DFT results

* Rb2AuCuTe2 (space group C2/m): DFT (PBEsol) bulk modulus B 14 GPa